Crystal, Space group, System, Theory, Remark, Result
β-gallium sesquioxide, C2/m, "Ag dopant on a Ga site, Ga site type: 6 × O at mean 2.00 Å, spin polarization 2 μB at q = 0 and 1 μB at q = -1", HSE06 + one-dimensional multiphonon theory, "the host also self-traps holes; other routes probably dominate; such values missed their lab check badly, and real capture can be far faster", "hole capture cross-section σ_p at 300 K via direct multiphonon emission, defect charge q = -1 before capture 1.7e-18 cm²; hole capture cross-section σ_p at 150 K via direct multiphonon emission, defect charge q = -1 before capture 6.6e-19 cm²; hole capture cross-section σ_p at 450 K via direct multiphonon emission, defect charge q = -1 before capture 6.3e-18 cm²; direct multiphonon rate coefficient for hole capture at T = 300 K into the defect with initial charge q = -1 1e-11 cm³/s; E_a of the hole-capture cross-section σ_p(T) around 300 K (initial charge state q = -1) 0.07 eV"
reaction Si₃H₈* → SiH₃SiHSiH₃* + H* on Ru/Si-terminated CsCl-type RuSi(110), -, -, harmonic transition-state theory on r2SCAN+rVV10//rev-vdW-DF2, the same calculation in rev-vdW-DF2 missed its lab check on barriers; an adsorbate has partly split; the surface itself rearranges; it probably has a faster way to split, log10 of the forward rate coefficient in s⁻¹ at 200 °C 5.3; log10 of the forward rate coefficient in s⁻¹ at 300 °C 6.5; log10 of the forward rate coefficient in s⁻¹ at 400 °C 7.4
"slab model of the orthorhombic Pbcn Hf₀.₅Zr₀.₅O₂ (111) surface (free-standing, 4 cation layers)", -, "indexed with a = 4.9 Å, b = 5.7 Å, c = 5.2 Å, alternating Hf/Zr layers, no adsorbates", r2SCAN+rVV10, the same calculation in HSE06 missed its lab check; it may have no barrier to the lower form; only metastable; the k-mesh can miss a band edge, ionization energy from the bulk VBM at the surface with the higher vacuum level 7.77 eV; ionisation energy I from bulk E_v at the face with lower E_vac 7.65 eV
product complex of the gas-phase protolysis CoCp2 + HCOOH → Co(HCOO)Cp + CpH, -, total electron spin 1/2, PW6B95-D3(BJ)//ωB97X-D3(BJ), not checked against measurements, 298 K enthalpy referenced to the isolated reactants 19.3 kJ/mol
bare Ru(0001), -, "reaction [C5H5N]* + Ru(chd)(CO)3 → [C5H5N]Ru(chd)(CO)2* + CO (Ru(chd)(CO)3 = tricarbonyl(1,3-cyclohexadiene)ruthenium) at a full inhibitor layer of pyridine (bound by pyridine → pyridine*; 2.5 per nm²), 1.57 nm² cell, gas at 10 Pa", transition-state theory on optB88-vdW//r2SCAN+rVV10, not checked against measurements; with estimated vibrations, "log k (base 10, k in s⁻¹) for the surface reaction from the adsorbed state at 250 °C -4.8"
Au₂Ga, Cmc2₁, "r²SCAN meta-GGA geometry, axes labelled b, c, a from longest to shortest", HSE06, -, areal ballistic conductance for transport normal to the (001) plane 0.267 ×10¹⁵ S/m²; areal ballistic conductance for transport normal to the (100) plane 0.319 ×10¹⁵ S/m²; areal ballistic conductance for transport normal to the (010) plane 0.292 ×10¹⁵ S/m²; areal ballistic conductance for transport normal to the (110) plane 0.317 ×10¹⁵ S/m²; areal ballistic conductance for transport normal to the (101) plane 0.308 ×10¹⁵ S/m²; areal ballistic conductance for transport normal to the (011) plane 0.274 ×10¹⁵ S/m²
α-cristobalite SiO2(101) with 4.9 single silanols per nm², -, "band of the Si-O stretch of OH bonded to Si (mixed with the motion of the slab's own bonds; one mode per cell) at the reacting site after the step O-HfCl3* + H2S → O-HfCl2(SH)* + HCl (earlier: HfCl4 binds at O-H and loses Cl as HCl), 1.6 nm² cell", rev-vdW-DF2, such values missed their lab check in r2SCAN+rVV10; the product may have lower forms, vibrational frequency in the harmonic approximation 921 1/cm
copper, Fm-3m, Mo_Cu at the unstable stacking fault along the 1/6[11-2] slip path on (111), RPBE on r2SCAN geometries, not checked against measurements, "ΔE_seg (site adjacent to the fault plane, nearest position, negative = segregation favored) 0.013 eV; segregation energy at the lowest-energy site near the fault (negative = bound) -0.005 eV"
one Cu atom coadsorbed with 0.25 monolayer of S on Rh(111), -, -, PBEsol, the same calculation in r2SCAN+rVV10 missed its lab check on metal adatoms; the added element's arrangement is assumed, adsorption energy relative to the free atom (negative = bound) -3.373 eV
the aqueous equilibrium [Pt(H2O)4]²⁺ + NO3⁻ ⇌ [Pt(NO3)(H2O)3]⁺ + H2O, -, "ligand, in any protonation state: nitrate", PBE0-D3(BJ)/SMD//B3LYP-D4 with 12 explicit outer waters, the same calculation in ωB97M-V/SMD missed its lab check; the method's mean absolute error on like measurements is 2.2 log units, log₁₀ K_bind (25 °C) 0.7
gas-phase dissociation GeF4(thf) → GeF3(thf) + F, -, thf: tetrahydrofuran, B2GP-PLYP-D3(BJ)//ωB97X-D3(BJ), not checked against measurements, BDE at 0 K 5.31 eV
substitutional Ru at a site 1.9 Å below the Pd(100) surface, -, -, rev-vdW-DF2, -, h_Ru above the clean-surface top atomic plane -1.93 Å; Δr(Ru) relative to the lattice site 0.00 Å; shortest Ru–Pd distance 2.71 Å; Bader effective charge of Ru 0.36 e; maximum atomic displacement d_max in the host 0.04 Å
Hf(NMe2)4 adsorbed on β-Si3N4(0001) with 6.0 OH and 6.0 NH per nm², -, "coverage 0.67 per nm², reacted: HfC8H25N4 (with H from the surface, on O)", HSE06-D3//r2SCAN+rVV10, "not checked against measurements; the surface is metastable, as it has a lower form; other products may be lower", E_ads for reactive adsorption from the gas phase (negative if exothermic) -2.07 eV
tantalum(III) nitride, P-6m2, "freestanding 1.3 nm thick membrane with (0001) surface orientation, made, conduction along [1-100] at 300 K, 9 layers of atoms, each face ending in tantalum", PBEsol on rescaled r2SCAN geometries, not checked against measurements; functionals differ widely on its moments, ballistic conductance per unit width at E − E_F = -0.2 eV 10.2 G₀/nm; ballistic conductance per unit width at E − E_F = -0.1 eV 9.78 G₀/nm; ballistic conductance per unit width at E − E_F = +0.1 eV 7.18 G₀/nm; ballistic conductance per unit width at E − E_F = +0.2 eV 5.90 G₀/nm
SiI₄/C54-TiSi₂(111) (Si-terminated), -, -, r2SCAN+rVV10//rev-vdW-DF2, the same calculation in rev-vdW-DF2 missed its lab check on binding energies, "adsorption Gibbs free energy ΔG_ads(T, p) at T = 200 °C and p = 10 Pa, harmonic approximation 0.59 eV; adsorption Gibbs free energy ΔG_ads(T, p) at T = 300 °C and p = 10 Pa, harmonic approximation 0.85 eV; adsorption Gibbs free energy ΔG_ads(T, p) at T = 400 °C and p = 10 Pa, harmonic approximation 1.11 eV"
a-InGaZnO₄, -, "In atom (bonded to 5 O; to 6 O without the defect; 2.40 Å from the defect) at an O vacancy (charge 0; the missing O was bonded to 2 In and 2 Zn; nearest metals In at 1.7 Å, Zn at 1.8 Å, In at 2.4 Å, Ga at 3.0 Å and Zn at 3.5 Å)", r2SCAN, not checked against measurements; a learned potential made the glass; includes a lasting rearrangement of the glass; with the core hole its sign may differ, "ΔE_B(In 1s, initial state) with respect to the pristine-film In average -0.15 eV; In 1s binding energy shift in the initial-state approximation, relative to the same atom without the defect 0.12 eV"
isolated neutral Rb–Y diatomic system, -, "lowest electronic state found, interaction energy divided by the bare nuclear Coulomb repulsion", scalar-relativistic r2SCAN, not checked against measurements, Coulomb screening function at an internuclear distance of 0.3 Å 0.132; Coulomb screening function at an internuclear distance of 0.35 Å 0.103; Coulomb screening function at an internuclear distance of 0.4 Å 0.0817; Coulomb screening function at an internuclear distance of 0.45 Å 0.0671; Coulomb screening function at an internuclear distance of 0.5 Å 0.0544; Coulomb screening function at an internuclear distance of 0.6 Å 0.0352
Si-Si bond-breaking attack of HF₂⁻(aq) on the Si(SiH₃)₂F-SiH₃ cluster model of silicon, -, "1 M etchant, 3 more waters treated explicitly, associative channel", ωB97M-V/SMD//B3LYP-D4, "this method missed its lab check; B3LYP-D4 and ωB97M-V disagree, so the saddle may be misplaced", ΔE‡_elec(gas) contribution to ΔG‡ (25 °C) -43.8 kJ/mol; contribution of implicit solvation to the free energy of activation at 25 °C 57.4 kJ/mol; zero-point energy contribution to the Gibbs free energy of activation at 25 °C 2.5 kJ/mol; thermal enthalpy part of the Gibbs energy barrier at 25 °C -1.1 kJ/mol; −TΔS contribution to ΔG‡ at 25 °C 57.9 kJ/mol
dissociation of an isolated In(SiCl₃)Cl₂ molecule into In(SiCl₃)Cl and Cl⁻ upon capture of a free electron, -, -, r2SCAN-D4//ωB97X-D3(BJ), not checked against measurements, 0 K thermochemical limit for the reaction 0.17 eV
isolated neutral Br–Lu diatomic system, -, "collision: head-on, energy: CM frame, electronic state: lowest found", scalar-relativistic Hartree-Fock, not checked against measurements, apsis of the collision at 1 eV 1.945 Å; apsis of the collision at 3 eV 1.873 Å; apsis of the collision at 10 eV 1.707 Å; apsis of the collision at 30 eV 1.474 Å; apsis of the collision at 100 eV 1.169 Å; apsis of the collision at 300 eV 0.913 Å
electron-induced ion-pair dissociation of gaseous ZnCl₂(CO) into CO⁺ and ZnCl₂⁻, -, -, B2GP-PLYP-D3(BJ)//ωB97X-D3(BJ), not checked against measurements, 0 K thermochemical limit for the reaction 13.11 eV
nickel monoaluminide, Pm-3m, "Pt diffusion via vacancies, Ni-site substitutional–vacancy pair, vacancy also on the Ni site", r2SCAN, not checked against measurements, binding energy of the solute–vacancy pair (positive values mean binding) 0.13 eV
NH₂ adsorbed on the Mo(110) surface precovered with 1.1 × 10^14 C₆H₆/cm², -, lateral cell area: 1.75 nm², RPBE//rev-vdW-DF2, the same calculation in rev-vdW-DF2 missed its lab check on clean surfaces; the clean surface's cell may differ in width, "change in adsorbate binding energy from the clean surface (positive = weakened, negative = strengthened) 0.08 eV"
removal of one oxygen atom from an isolated CrOBr molecule to leave CrBr, -, -, CCSD(T)//ωB97X-D3(BJ), not checked against measurements; some of this molecule's thresholds have a large triples correction, BDE at 0 K 5.13 eV
indium monophosphide, -, Mo interstitial defect, HSE06, a lower state may be missing; less sure for a partly filled d or f shell; a charge may not be stable; this method missed its lab check, triple donor level (3+/2+) above E_v 0.18 eV; triple donor level (3+/2+) below E_c 1.24 eV
isolated neutral As–Ir diatomic system, -, "lowest state found, E(AB) − E(A) − E(B)", scalar-relativistic ωB97M-V, "not checked against measurements; lacks spin-orbit coupling, which matters here", interaction energy ΔE_int at 1 Å 197.6 eV; interaction energy ΔE_int at 1.1 Å 123.3 eV; interaction energy ΔE_int at 1.2 Å 75.60 eV; interaction energy ΔE_int at 1.3 Å 45.35 eV; interaction energy ΔE_int at 1.4 Å 26.24 eV; interaction energy ΔE_int at 1.5 Å 14.14 eV
gaseous ZnHCl, -, name: chlorohydridozinc, ωB97X-D3(BJ), -, net Hirshfeld charge on the Zn atom 0.45 e; net Hirshfeld charge on the H atom -0.14 e; net Hirshfeld charge on the Cl atom -0.32 e
organosilicate glass (SiCOH) with one methyl group to each Si (modelled as Si22C22O33H66), -, "reaction Si-O + HBr → Si-Br + H-O of one molecule with one Si-O bond, at one 1.64 Å bond picked for a low transition state, with the attacked Si bonded to O at 1.62, O at 1.64, O at 1.65 and C at 1.84 Å, and the leaving O to 2 Si at an angle of 127° to the bond", r2SCAN+rVV10, "barely checked against measurements; the glass is a bond-switching model; probably about 0.2 eV too low, to judge by coupled cluster on molecules", transition state energy E_TS (referenced to the free gas and pristine glass) 0.77 eV; reaction barrier measured from the molecule's most stable state beside the bond 1.26 eV
monoclinic (P21/c) HfO2 with Cd on 9.38% of the cation sites and compensating vacancies on 4.69% of the O sites, -, "stress-free, one quasi-random Hf29Cd3O61 cell", HSE06, not checked against measurements, mean optical dielectric constant 4.18
aqueous-phase attack of the H₂F₃⁻ ion that cleaves the Si–N bond of SiF₃-N(SiH₃)₂ (a cluster representing silicon nitride), -, "1 M etchant, 3 more waters treated explicitly, associative channel", ωB97M-V/SMD//B3LYP-D4, this method missed its lab check, "ΔG(INT3, adduct) vs. separated reactants at 25 °C -69.7 kJ/mol; ΔG of the product complex vs. separated reactants (25 °C) -76.4 kJ/mol"
clean (100)-oriented TiN surface, -, "inhibitor layer of ethanol (bound by EtOH → C2H5O* + ½ H2), 1.78 nm² surface unit cell, packing density 0.6 molecules/nm²", r2SCAN+rVV10, -, "fractional surface coverage by the molecules' van der Waals spheres 0.11; largest gap diameter 13.2 Å; average layer height above the surface, taken at the molecules' uppermost atoms 4.0 Å"
"Zr(NEtMe)4 adsorbed on Si(100)-(2×1), with one OH and one H on each dimer, and every OH on the same side of the row", -, "coverage 0.42 per nm², reacted: ZrC12H33N4 (with H from the surface, on O)", RPBE-D3//r2SCAN+rVV10, not checked against measurements; other products may be lower, E_ads for reactive adsorption from the gas phase (negative if exothermic) -2.24 eV